{"formula": "orthorhombic ZnIn₂SnSb₄", "sg": "#25", "xc": "SOGGA", "total energy with respect to the I4̄2m-ordered phase [meV atom⁻¹]": 16.06}
{"formula": "orthorhombic NaCuIn₂Se₄", "sg": "#40", "xc": "PBEsol+D3(BJ)", "total energy with respect to the I4̄2m-ordered phase [meV atom⁻¹]": 50.24}
{"formula": "orthorhombic ordered HgS₀.₂₅Se₀.₂₅Te₀.₅", "sg": "#40", "xc": "SOGGA11", "remark": "doubtful: it includes the strain energy of another functional's geometry", "total energy with respect to the I4̄2m-ordered phase [meV atom⁻¹]": -3.767}
{"formula": "BeCu2SiSe4", "sg": "Pmm2", "xc": "rSCAN", "remark": "doubtful: it includes the strain energy of another functional's geometry", "total energy with respect to the I4̄2m-ordered phase [meV atom⁻¹]": 36.42}
{"formula": "orthorhombic ordered Cd₀.₂₅Hg₀.₅Zn₀.₂₅S", "sg": "#40", "xc": "MN15", "remark": "doubtful: it includes the strain energy of another functional's geometry", "total energy with respect to the I4̄2m-ordered phase [meV atom⁻¹]": 13.76}
{"formula": "monoclinic CuZn₂AlTe₄", "sg": "#5", "xc": "SevenNet-0 (machine-learned potential)", "total energy with respect to the I4̄2m-ordered phase [meV atom⁻¹]": -0.688}
{"formula": "monoclinic ordered InP₀.₂₅As₀.₂₅Sb₀.₅", "sg": "#5", "xc": "GGA-PBEsol", "total energy with respect to the I4̄2m-ordered phase [meV atom⁻¹]": -18.45}
{"formula": "Cu3SbTe4", "sg": "Fmm2", "case": "I-4 order", "xc": "PET-OMat-S (machine-learned potential)", "total energy with respect to the I4̄2m-ordered phase [meV atom⁻¹]": 0.000}